Calculated properties

[DFT (r2SCAN)] Ti₄Cr in I4/m, -3% biaxial strain in the (001) plane: density of states within about 0.2 eV of the Fermi level = 1.378 states/eV per atom, energy relative to the unstrained cell = 19.54 meV/atom, mean in-plane stress, positive in tension = -6.564 GPa
[WC] ScSbSe in P4/nmm: density of states within about 0.2 eV of the Fermi level = 0.431 states/eV per atom
[optB88-vdW] ordered PbGe₀.₅Sn₀.₅ in Pmm2, at 3 GPa: density of states within about 0.2 eV of the Fermi level = 0.238 states/eV per atom
[r2SCAN+rVV10] CoAuCu in P3m1: density of states within about 0.2 eV of the Fermi level = 0.663 states/eV per atom, mean Fermi velocity = 4.503 10⁵ m/s, spin polarisation near the Fermi level = -59.27 %, largest spin moment on one atom = 2.048 μB